First-principles data

| Compound | Case | Method | Remark | Result |
|---|---|---|---|---|
| AlHI2* → AlI2* + H* on Mo(110) | - | harmonic transition-state theory on rev-vdW-DF2 | this method missed its lab check on barriers; no saddle, as the path falls straight to the products; a reactant or product has no intact minimum; further bonds break past the saddle | log10 of the reaction probability per collision from the gas (300 °C) 0.0 |
| CH3CHCH2* dissociation to CH2CHCH2* + H* on CH3C/Rh(111) with 4.0 CH3C species/nm² | 1.01 nm² cell | harmonic transition-state theory on optB88-vdW//rev-vdW-DF2 | the same calculation in rev-vdW-DF2 missed its lab check on clean surfaces' barriers; any barrier to entering the layer is left out | log10 of the reaction probability per collision from the gas (300 °C, if the layer doesn't block it) 0.0 |
| the reaction Ru(dmbd)(CO)3* → Ru(CH3C(CH)C(CH2)CH3)(CO)3* + H* on Ru(0001) precovered with 7.5 H per nm² | 1.59 nm² cell, dmbd: 2,3-dimethylbutadiene | harmonic transition-state theory on optB88-vdW//rev-vdW-DF2 | the same calculation in rev-vdW-DF2 missed its lab check on clean surfaces' barriers; DFT didn't follow the whole path; may be too fast, as any rise to the separated fragments isn't counted | log10 of the reaction probability per collision from the gas (300 °C, if the layer doesn't block it) 0.0 |